When Y3Ru3Ga (space group Cmcm) is calculated with DFT-r2SCAN, the volume is 20.6 Å³/atom.

We ran r2SCAN+rVV10 on HgAuAsS3 (space group #9) and found that its distance between the nearest arsenic and sulfur atoms is 2.26 Å, its distance between the nearest gold and sulfur atoms is 2.35 Å and its distance between the nearest mercury and sulfur atoms is 2.39 Å.

When Sc5Si2Sb (space group #140) is calculated with DFT-r2SCAN, the fractional change in magnetic moment per fractional change in volume is 0.10 and the inverse volume compressibility is 85.0 GPa.

We ran r2SCAN+rVV10 on CsScSn2Cl8 (space group #147) and found that its number of electrons in occupied 3p states per Cl atom is 5.5 and its band center ε_3p − E_VBM of occupied Cl states is -2.21 eV.

When SrW4O12 (space group Im-3m) is calculated with r2SCAN+U, the mean Bader charge on strontium atoms is 1.63 e, the mean Bader charge on tungsten atoms is 3.11 e and the mean Bader charge on oxygen atoms is -1.17 e.

We ran DFT-r2SCAN on Nb3Ga2C (space group #213) and found that its density of states at the Fermi level is 0.26 per eV per atom.

We ran DFT-r2SCAN on Lu3AgO6 (space group #2) and found that its energy above the ground-state hull is 0.0 meV atom⁻¹, its crystal binding energy relative to isolated atoms is 6.22 eV per atom and its volumetric mass density is 9.47 g/cm^3.

We ran DFT-r2SCAN on CaScO(AsO4) (space group #15) (remark: elastically unstable) and found that its volumetric mass density is 3.83 g/cm^3.

When SrSn2Br6·5H2O (space group C2/c) is calculated with r2SCAN+rVV10, the hole effective mass at 3° from [10−1] is 2.1 m₀, the hole effective mass along [010] is 5.9 m₀ and the hole effective mass at 26° from [101] is 10 m₀.

We ran DFT-r2SCAN on CaPtIn3 (space group I4mm) and found that its Bader volume averaged over Ca sites is 15.6 Å³, its Bader volume averaged over Pt sites is 29.9 Å³ and its Bader volume averaged over In sites is 25.6 Å³.

We ran r2SCAN+rVV10 on K3PuSb2Se6 (space group #12) and found that its Vzz(Sb) is -1.77 ×10²¹ V/m², its quadrupole asymmetry parameter for antimony is 0.06, its absolute value of eQV_zz/h at the antimony nucleus is 23.2 MHz and its highest NQR transition frequency for Sb is 6.96 MHz.

We ran DFT-r2SCAN on Ba2Zn5Ga3 (space group #115) and found that its ρλ figure of merit along the worst transport axis is 26.8 ×10⁻¹⁶ Ω m².